r2SCAN run on rhombohedral lanthanum aluminum oxide, Co at an interstitial site (remark: a lower state may be missing) finished: local magnetic moment on the Co atom in charge state 0, within its PAW sphere = 0.98 μB